First-principles data

Task: estimate the OFR2 result for TaPdS2 (space group P-6m2).
Answer: mean density of states in a window of roughly ±0.2 eV centred on E_F 0.532 states/eV per atom and avg. Fermi velocity v_F 3.465 10⁵ m/s

Task: estimate the PBEsol result for AgZr3 (space group Pm-3n) (at the lattice parameters of Zr3Zn).
Answer: mean density of states in a window of roughly ±0.2 eV centred on E_F 1.284 states/eV per atom

Task: estimate the vdW-DF-cx result for Hf3CO2 (space group Immm) (-2% isotropic strain within the (001) plane).
Answer: mean density of states in a window of roughly ±0.2 eV centred on E_F 0.274 states/eV per atom

Task: estimate the r2SCAN result for HfTa3CN3 (space group Pm-3m) (on the lattice of HfZr3CN3).
Answer: mean density of states in a window of roughly ±0.2 eV centred on E_F 0.447 states/eV per atom

Q: What does PBEsol give for SnGaAuPd2 (space group P3m1)?
A: The mean density of states in a window of roughly ±0.2 eV centred on E_F is 0.396 states/eV per atom, the free-carrier plasma energy averaged over all directions is 5.989 eV, the in-plane Drude plasma frequency is 6.661 eV, the Drude plasma energy ħω_p along the c axis is 4.342 eV, the ⟨ρλ⟩ (orientational average) is 11.51 10⁻¹⁶ Ω m² and the resistivity–mean free path product in the basal plane is 9.531 10⁻¹⁶ Ω m².

Q: What does HSE06 give for AlPdRhZr (space group I-4m2)?
A: The mean density of states in a window of roughly ±0.2 eV centred on E_F is 0.190 states/eV per atom and the avg. Fermi velocity v_F is 3.819 10⁵ m/s.

Q: What does HSE06+D3(BJ) give for TiPtS2Se2 (space group P-3m1)?
A: The mean density of states in a window of roughly ±0.2 eV centred on E_F is 0.119 states/eV per atom, the G_VRH is 33.60 GPa, the Young's modulus (Voigt–Reuss–Hill average) is 82.78 GPa, the elastic stiffness constant C11 is 156.1 GPa, the elastic stiffness constant C12 is 44.66 GPa and the elastic stiffness constant C13 is 24.82 GPa.

Task: estimate the PBEsol+SOC result for alpha-ThSi2-type LaSi2 (space group I41/amd).
Answer: mean density of states in a window of roughly ±0.2 eV centred on E_F 0.512 states/eV per atom

Task: estimate the HSE06 result for Zr2Hf4Mg3 (space group P-1) (at a pressure of 2 GPa).
Answer: mean density of states in a window of roughly ±0.2 eV centred on E_F 0.387 states/eV per atom

Task: estimate the PBEsol result for CuIrSc2 (space group Fm-3m).
Answer: mean density of states in a window of roughly ±0.2 eV centred on E_F 0.587 states/eV per atom, avg. Fermi velocity v_F 4.817 10⁵ m/s, G_VRH 49.11 GPa, Young's modulus (Voigt–Reuss–Hill average) 131.7 GPa, elastic stiffness constant C11 180.4 GPa and elastic stiffness constant C12 116.9 GPa

Task: estimate the LDA result for PbZnAuCuSe4 (space group I-4).
Answer: mean density of states in a window of roughly ±0.2 eV centred on E_F 0.381 states/eV per atom

Q: What does PBEsol give for MgSc2Ga (space group Fm-3m)?
A: The mean density of states in a window of roughly ±0.2 eV centred on E_F is 0.704 states/eV per atom, the avg. Fermi velocity v_F is 2.694 10⁵ m/s, the free-carrier plasma energy averaged over all directions is 2.853 eV and the ⟨ρλ⟩ (orientational average) is 18.79 10⁻¹⁶ Ω m².